{"compound": "F-Si(111) with one Si-F bond on each topmost Si atom", "system": "recoil ejection of F from the surface, outermost F atom with 1 F-Si bond to the surface, recoil along the outward surface normal, 1.15 nm² cell, 0 K", "method": "PBEsol on r2SCAN geometries", "remark": "the same calculation in r2SCAN missed its lab check on differences between elements' cohesive energies", "vertical dissociation energy for removing a neutral fluorine atom at fixed geometry [eV]": 6.10}